Calculated properties

Ti3CAs (Cmcm) / r2SCAN / plasma frequency: 3.04 eV / rms Fermi velocity: 3.25 ×10⁵ m/s / resistivity times mean free path: 18.2 ×10⁻¹⁶ Ω m² / lowest plasma frequency: 2.34 eV / highest plasma frequency: 3.83 eV / resistivity times mean free path along best axis: 11.7 ×10⁻¹⁶ Ω m²